Computed values

Within DFT (r2SCAN), NaNpO4 [C2/m] is found to have a total magnetic moment per atom of 0.0 Bohr magnetons per atom.
orthorhombic thallium gold sulfide (TlAuS2) [Pnnm] was studied in DFT (r2SCAN), where its total magnetic moment per atom equals 0.0 Bohr magnetons per atom.
Within r2SCAN+rVV10, monoclinic BaZn(BF4)F3 [P21] is found to have a total magnetic moment per atom of 0.0 Bohr magnetons per atom.
orthorhombic barium aluminum telluride (BaAl2Te4) [Cccm] was studied in r2SCAN+rVV10, where its total magnetic moment per atom equals 0.0 Bohr magnetons per atom.
orthorhombic rubidium iron zinc arsenide (RbFeZnAs2) [Cmme] was studied in r2SCAN+rVV10, where its total magnetic moment per atom equals 0.0 Bohr magnetons per atom.
monoclinic rubidium gadolinium iodide (Rb3GdI6) [P21/c] was studied in DFT (PBE), where its total magnetic moment per atom equals 0.7 Bohr magnetons per atom.
cubic P2Se3 [I213] was studied in DFT (r2SCAN), where its total magnetic moment per atom equals 0.0 Bohr magnetons per atom.
cubic cesium barium aluminum fluoride (CsBaAlF6) [F-43m] was studied in hybrid DFT (HSE06), where its total magnetic moment per atom equals 0.0 Bohr magnetons per atom.
Within DFT (r2SCAN), tetragonal Sc-Hf-Zr-Pt compound Sc2Hf2ZrPt5 [P4/mmm] is found to have a total magnetic moment per atom of 0.0 Bohr magnetons per atom.
orthorhombic barium protactinium vanadium nitride (BaPa2VN5) [Immm] was studied in DFT (r2SCAN), where its total magnetic moment per atom equals 0.0 Bohr magnetons per atom.
Within DFT (r2SCAN), rhombohedral Sr2ZnTeO6 [R-3m] is found to have a total magnetic moment per atom of 0.0 Bohr magnetons per atom.
Within DFT (r2SCAN), hexagonal La-Cu-Au compound LaCuAu [P63/mmc] is found to have a total magnetic moment per atom of 0.0 Bohr magnetons per atom.
Within DFT (r2SCAN), RbFeBr3 [Ibam] is found to have a total magnetic moment per atom of 0.0 Bohr magnetons per atom.
Within DFT (PBE), orthorhombic cesium actinium cadmium telluride (CsAcCdTe3) [Cmcm] is found to have a total magnetic moment per atom of 0.0 Bohr magnetons per atom.
monoclinic Fe6O7F [Cm] was studied in r2SCAN+U, where its total magnetic moment per atom equals 0.6 Bohr magnetons per atom.
Within DFT (r2SCAN), hexagonal VSi2 (remark: the magnetic order is undecided) is found to have a total magnetic moment per atom of 0.1 Bohr magnetons per atom.